When the (1 0 3) face of SmMnSi (P4/nmm) (terminated by Si over Sm, Mn and Si) is calculated with r²SCAN, the tensile surface stress averaged over directions is 1.1 N/m. When the (2 1 0) face of maslovite (BiPtTe) (terminated by a half-occupied layer of Pt over BiTe) is calculated with r²SCAN+rVV10, the tensile surface stress averaged over directions is 0.4 N/m. When the (0 1 0) face of C12H24MgO2 (P-1) (terminated by H (out of H2C) over H (out of 4 H), H, a half-occupied layer of C, a half-occupied layer of C, 3 H (out of 4 H), H, HC (out of H2C) and H2C) is calculated with r²SCAN+rVV10, the tensile surface stress averaged over directions is 0.1 N/m. When the (1 0 1) face of Ca2ZnSbN (P4/mmm) (terminated by a half-occupied layer of CaZn over CaSbN) is calculated with r²SCAN, the tensile surface stress averaged over directions is 0.8 N/m. When the (0 0 1) face of SrIn4 (C2/m) (terminated by In over In and Sr) is calculated with r²SCAN, the tensile surface stress averaged over directions is 1.5 N/m. We ran r²SCAN+rVV10 on the (1 0 -1) face of Ca6Se5S (C2/m) (terminated by Ca6Se5S over Ca6Se5S) and found that its tensile surface stress averaged over directions is 1.0 N/m. When the (112) surface of CaPd2F11 (I4/mcm) (ending in F over 2 F, 2 F and Pd) is calculated with r²SCAN (remark: The work function lies outside the usual range, so it may be wrong), the tensile surface stress averaged over directions is 1.1 N/m. We ran r²SCAN on the (0 1 0) face of NaInW2O8 (P2/c) (terminated by 4 O over NaIn) and found that its tensile surface stress averaged over directions is 0.7 N/m. When the (1 1 1) face of K2PtCl6-type Rb2ZrCl6 (terminated by RbCl3 over Zr) is calculated with r²SCAN+rVV10, the tensile surface stress averaged over directions is 0.0 N/m. When the (11-20) face of CdAlSbS (R3m) (terminated by CdAlSbS over CdAlSbS) is calculated with r²SCAN+rVV10, the tensile surface stress averaged over directions is 0.3 N/m. We ran r²SCAN on the (101) surface of Sc4GeTe3 (I4/mmm) (ending in half a plane of ScTe over Te) and found that its tensile surface stress averaged over directions is 1.2 N/m. We ran r²SCAN on the (100) surface of CsCl-type CaPd (Pm-3m) (ending in half a plane of Pd over Ca) and found that its tensile surface stress averaged over directions is -1.0 N/m. When the (001) surface of Cu2GaF6 (Pnnm) (ending in Cu over 2 F) is calculated with r²SCAN, the tensile surface stress averaged over directions is -0.6 N/m. When the (0 1 0) face of LaPdIn4 (Cmcm) (terminated by a half-occupied layer of In over In) is calculated with r²SCAN, the tensile surface stress averaged over directions is 0.9 N/m. We ran r²SCAN+rVV10 on the (0 0 1) face of AgMo6Te6 (C2/m) (terminated by a half-occupied layer of Ag over Te) and found that its tensile surface stress averaged over directions is -0.1 N/m. We ran r²SCAN on the (1 0 0) face of SrCaGa2N2 (P4mm) (terminated by a half-occupied layer of SrGaN over CaGaN) and found that its tensile surface stress averaged over directions is 0.2 N/m. We ran r²SCAN+rVV10 on the (100) surface of Tl2CdGeTe4 (I-42m) (ending in 2 Te over Tl2CdGe) and found that its tensile surface stress averaged over directions is 0.3 N/m. When the (1 1 1) face of Sr3Ir2C (C2/c) (terminated by Sr over Sr and Sr) is calculated with r²SCAN, the tensile surface stress averaged over directions is 2.2 N/m. We ran r²SCAN on the (0 1 0) face of enargite-type Cu3SbS4 (terminated by Cu2S2 over S) and found that its tensile surface stress averaged over directions is -0.2 N/m. We ran r²SCAN on the (1 0 0) face of Y2NiRu (P4/mmm) (terminated by a half-occupied layer of Y over NiRu) and found that its tensile surface stress averaged over directions is 1.3 N/m. When the (1 0 3) face of LaTi2Ir2 (I4/mmm) (terminated by Ti over Ir) is calculated with r²SCAN, the tensile surface stress averaged over directions is 2.3 N/m. We ran r²SCAN+rVV10 on the (1 0 0) face of ordered In0.75Ga0.25Sb (P-43m) (terminated by a half-occupied layer of In over 2 Sb) and found that its tensile surface stress averaged over directions is 0.5 N/m. When the (1 1 1) face of antiperovskite Ti3AlN (terminated by a half-occupied layer of N over Ti3Al) is calculated with r²SCAN, the tensile surface stress averaged over directions is 1.0 N/m. When the (0 0 1) face of tetragonal TiRh (terminated by a half-occupied layer of Ti over Rh) is calculated with r²SCAN, the tensile surface stress averaged over directions is 2.0 N/m.